Calculated properties

| compound | method | remark | VBO (film relative to the substrate) [eV] | CBO (film relative to the substrate) [eV] | measured |
|---|---|---|---|---|---|
| BaGeO3(001) covered by RbCaF3(100) | r2SCAN+rVV10 with HSE06 band edges | - | -1.86 | 1.35 | - |
| LiH(100) covered by HgCdTe2(001) [zincblende (100)] | r2SCAN+rVV10 with HSE06 band edges | - | 1.20 | -2.33 | - |
| CuInS2(110) covered by KNbO3(010) | r2SCAN+rVV10 with HSE06 band edges | - | -2.65 | -0.549 | - |
| AlGa3N4(010) [wurtzite (11-20)] covered by InGaN2(010) [wurtzite (10-10)] | r2SCAN+rVV10 with HSE06 band edges | - | 0.358 | -1.78 | - |
| Lu2O3(110) covered by ferroelectric orthorhombic HfO2(110) | r2SCAN+rVV10 with HSE06 band edges | - | 0.0609 | 0.386 | - |
| I-42d SiO2(101) on Fd-3m Si(111) | r2SCAN+rVV10 with HSE06 band edges | - | -4.17 | 2.54 | the interface of SiO2 with Si: conduction band offset = 3.1 eV (SiO2's edge is the higher, thermally thin gate oxide, tunnelling barrier height); the interface of SiO2 with Si (amorphous): valence band offset = 4.9 eV (Si's edge is the higher, film, hole barrier from silicon into the oxide) |
| Ca3V2O8(201) covered by Cu2CdSnS4(103) | r2SCAN+rVV10 with HSE06 band edges | - | 3.03 | -0.905 | - |
| Y2Ti2O7(110) covered by Lu2Ti2O7(110) | r2SCAN+rVV10 with HSE06 band edges | - | 0.166 | -0.0635 | - |
| Au2O3(110) covered by cubic PbTiO3(110) | r2SCAN+rVV10 with HSE06 band edges | - | -0.0330 | 0.173 | - |
| Ta3N5(110) covered by CaTiO3(010) | r2SCAN+rVV10 with HSE06 band edges | - | -1.66 | 0.0343 | - |
| Ag2O(100) covered by GaF3(10-14) | r2SCAN+rVV10 with HSE06 band edges | - | -4.84 | 1.89 | - |
| Y2Ti2O7(100) covered by Ag2BaSnS4(001) | r2SCAN+rVV10 with HSE06 band edges | - | 2.42 | -0.758 | - |
| BAs(110) covered by NdPdBi(110) | r2SCAN+rVV10 with HSE06 band edges | 4f levels left out | 0.763 | -0.778 | - |
| GaSb(110) covered by cubic ZnS(110) | r2SCAN+rVV10 with HSE06 band edges | - | -1.84 | 0.948 | - |
| B2O3(01-11) covered by BaF2(110) | r2SCAN+rVV10 with HSE06 band edges | - | -0.175 | 0.145 | - |
| R3m BaTiO3(11-20) on P-62m CaP(10-10) | r2SCAN+rVV10 with HSE06 band edges | - | -2.73 | -0.0853 | - |
| Pmc21 AlGaN2(010) [wurtzite (10-10)] on P4/mbm KAlF4(001) | r2SCAN+rVV10 with HSE06 band edges | - | 1.96 | -3.35 | - |
| CoAl2O4(100) covered by SrHfO3(010) | r2SCAN+rVV10 with HSE06 band edges | - | -0.928 | -0.274 | - |
| Fm-3m CdF2(111) on Fm-3m Ar(111), fit 4 | r2SCAN+rVV10 with HSE06 band edges | - | 1.28 | -3.91 | - |
| Na2PtO2(010) covered by ε-GaSe(0001) | r2SCAN+rVV10 with HSE06 band edges | - | -0.422 | -1.83 | - |
| Cmcm BaPdS2(110) on R-3m GeSb2Te4(0001) | r2SCAN+rVV10 with HSE06 band edges | - | -0.389 | 0.586 | - |
| HfSe2(0001) covered by Ag2SO4(001) | r2SCAN+rVV10 with HSE06 band edges | - | -0.788 | 1.38 | - |
| GaS(0001) covered by LaBr3(10-10) | r2SCAN+rVV10 with HSE06 band edges | - | -1.54 | 0.581 | - |
| F-43m CdS(110) on I-42m Cu2HgSiTe4(001) | r2SCAN+rVV10 with HSE06 band edges | - | -1.62 | -0.201 | - |
| cubic LaAlO3(110) covered by SiSe2(110) | r2SCAN+rVV10 with HSE06 band edges | - | 0.694 | -1.52 | - |
| InGaAs2(100) [zincblende (110)] covered by Si2CN4(100) | r2SCAN+rVV10 with HSE06 band edges | - | -1.49 | 3.72 | - |
| BeO(0001)B covered by rhombohedral LaAlO3(0001), lattice match 2 | r2SCAN+rVV10 with HSE06 band edges | - | -0.0872 | -4.44 | - |
| PbZrO3(001) covered by BaZrO3(100) | r2SCAN+rVV10 with HSE06 band edges | - | -0.600 | 0.545 | - |
| cubic GeTe(100) covered by AgBr(100) | r2SCAN+rVV10 with HSE06 band edges | - | -1.28 | 0.384 | - |
| PdF4(100) covered by WSe2(0001), lattice match 2 | r2SCAN+rVV10 with HSE06 band edges | - | 2.24 | 0.701 | - |
| monoclinic BiVO4(11-1) covered by LiRhO2(0001) | r2SCAN+rVV10 with HSE06 band edges | - | 1.25 | 1.49 | - |
| MgCl2(0001) covered by Rb2PtCl6(111) | r2SCAN+rVV10 with HSE06 band edges | - | 1.60 | -2.39 | - |